According to PBEsol on r²SCAN+rVV10 geometries, a free-standing (0001)-cut membrane of corundum-structured Al<sub>2</sub>O<sub>3</sub> (R-3c) comprising 7 cationic layers (indexed on a 4.8 × 4.8 × 13.0 Å cell, 2×2 cell, bare, doped with 2 N for O and 1 O vacancy per 78 Å² cell, dopants in the outermost cation layer) (remark: not checked against measurements) has a solution energy (taking up NH3 and giving off H2O) of 3.866 eV per N and a change on doping in the vacuum-level step (face near the dopants minus far face) of 0.58 eV.